First-principles data

[DFT-r2SCAN] nitrogen on oxygen's site with extra fluorine near the interface of amorphous SiO₂ on amorphous InGaZnO₄, model 2, 6.4 Å into the amorphous InGaZnO4 from interface 1 (remark: one site in one model; a metastable level in HSE06; the glass itself may hold the carrier; its depth differs with its charge; the same calculation in HSE06 missed its lab check): Et − Ev (-1/-2), a-InGaZnO₄ = 0.22 eV